DFT results

HSE06 + SOC run on AgYSrSe3 (Cmcm, #63) finished: intrinsic S at 900 K = -160 μV K⁻¹
r2SCAN + SOC run on Ag2CuPd9 (P4/mmm, #123) finished: magnetocrystalline anisotropy coefficient = 0.016 MJ/m³, magnetocrystalline anisotropy energy = 0.0020 meV per magnetic atom
r2SCAN with HSE06 band edges run on Ti3O3N2 (Cm, #8), Mn substitutional on Ti (MnTi), at (0.73, 0, 0.89), Wyckoff 2a (remark: further charges may be stable) finished: charge-state transition level (+/3+) referenced to the VBM = 0.76 eV
r2SCAN+rVV10 with HSE06 band edges run on hexagonal MoP (10-10)/tetragonal Pb2ZrTiO6 (100) [perovskite (110)] contact (remark: this method failed a lab check: a barrier's change between two metals on one substrate) finished: Φ_Bn = 0.32 eV
r2SCAN + SOC run on Sr3P14 (P21/c, #14), holes finished: highest power factor normalised by the relaxation time at 600 K = 21 ×10¹⁰ W/(m K² s)
r2SCAN meta-GGA run on AuPt2Ba3 (Cmmm, #65) finished: electric field gradient (EFG) V_zz at platinum nuclei = 1.96 ×10²¹ V/m², EFG asymmetry (Pt) = 0.30, electric field gradient (EFG) V_zz at gold nuclei = -2.44 ×10²¹ V/m², EFG asymmetry (Au) = 0.87, modulus of the gold nuclear quadrupole coupling e²Qq/h = 32.2 MHz, highest-frequency Au NQR line = 18.0 MHz
r2SCAN meta-GGA run on MgAuZn (P63/mmc), 197Au Mössbauer spectrum finished: quadrupolar splitting for Au = 2.12 mm/s, electric field gradient (EFG) V_zz at gold nuclei = 20.0 ×10²¹ V/m², EFG asymmetry (Au) = 0.00
r2SCAN + SOC run on Fe2Te (P-3m1) finished: magnetocrystalline anisotropy coefficient = 6.20 MJ/m³, magnetocrystalline anisotropy energy = 1.1 meV per magnetic atom, μ₀H_K = 13 T, magnetic hardness parameter κ = 2.36, theoretical (BH)_max = 278 kJ/m³
HSE06 + SOC run on YAs3O9 (Cc, #9), electrons finished: S (300 K, doping 1e+21 cm⁻³) = -19 μV K⁻¹
r2SCAN meta-GGA run on TlIrMgH6 (P312, #149) finished: modulus of the iridium nuclear quadrupole coupling e²Qq/h = 110 MHz, highest-frequency Ir NQR line = 54.8 MHz
r2SCAN meta-GGA run on InAu2RhBa6 (R3, #146) finished: ρλ along the worst axis = 114 ×10⁻¹⁶ Ω m², spin polarization of the current = -40 %
r2SCAN meta-GGA run on La2Ir2Si2B (C2/m), 193Ir Mössbauer spectrum finished: quadrupolar splitting for Ir = -1.11 mm/s, electric field gradient (EFG) V_zz at iridium nuclei = -6.28 ×10²¹ V/m², EFG asymmetry (Ir) = 0.97
r2SCAN meta-GGA run on La2MgIrO6 (R-3) finished: magnitude of the spin contribution to the iridium magnetic moment in the presence of SOC = 0.06 μ_B, total spin mag. moment incl. SO coupling = 0.13 μB per formula unit
r2SCAN + SOC run on Al2Pd8Fe (C2/m, #12) finished: magnetocrystalline anisotropy coefficient = 0.0075 MJ/m³, magnetocrystalline anisotropy energy = 0.0075 meV per magnetic atom
r2SCAN + SOC run on Pt12Rh3Ni (P4/mmm, #123) finished: magnetocrystalline anisotropy coefficient = -0.37 MJ/m³, magnetocrystalline anisotropy energy = -0.14 meV per magnetic atom
HSE06 + SOC run on AgPSe3 (C2/m), holes finished: S (300 K, doping 1e+18 cm⁻³) = 641 μV K⁻¹, S (300 K, doping 1e+19 cm⁻³) = 443 μV K⁻¹, S (300 K, doping 1e+20 cm⁻³) = 248 μV K⁻¹, S (300 K, doping 1e+21 cm⁻³) = 77 μV K⁻¹
r2SCAN meta-GGA run on Ir4Sr3Si4 (I-43m, #217) finished: modulus of the iridium nuclear quadrupole coupling e²Qq/h = 109 MHz, highest-frequency Ir NQR line = 54.4 MHz
r2SCAN+U shifted to the HSE06 gap run on Ti4O5 (I4/m, #87) finished: α_direct at λ = 589 nm = 38 per μm
r2SCAN + SOC run on CrZrAs (P-62m, #189) finished: m_L(Zr) with spins along the c direction = -0.010 μ_B, m_L(Cr) with spins along the c direction = -0.010 μ_B, orbital magnetic moment of zirconium with spins along the a axis = -0.011 μ_B, orbital magnetic moment of chromium with spins along the a axis = -0.008 μ_B
HSE06 hybrid DFT run on α-quartz GeO2, Al–H defect pair (Al_Ge–H_i) (remark: the host may rearrange around Al_Ge–H_i(-2); at or just beyond a band edge in HSE06) finished: charge-state transition level (2-/0) referenced to the VBM = 5.63 eV, charge-state transition level (2-/0) under the CBM = -0.08 eV
r2SCAN+U run on CrMn3P6Te2O24 (P1, #1) finished: magnitude of the spin contribution to the chromium magnetic moment in the presence of SOC = 2.38 μ_B
r2SCAN with HSE06 band edges run on monoclinic HfO2, Hf self-interstitial (Hf_i), under the most favorable growth conditions for the defect (remark: further charges may be stable) finished: defect formation energy ΔH_D,q (q = +1, E_F = E_V) = 1.10 eV
r2SCAN meta-GGA run on LiAlB2O5 (C2/c), at 300 K finished: κ_L = 3.0 W/m-K, lattice thermal conductivity without isotope scattering = 3.1 W/m-K, phonon thermal conductivity for a grain size of 100 nm = 2.5 W/m-K, phonon thermal diffusivity = 1.4 mm²/s, mode-heat-capacity-weighted average anharmonic linewidth as a percentage of frequency = 2.5
r2SCAN+rVV10 with HSE06 band edges run on hexagonal WSe2 (0001)/orthorhombic MgB4 (100) finished: valence-band offset (film minus the substrate) = -1.76 eV, conduction-band offset (film minus the substrate) = -1.02 eV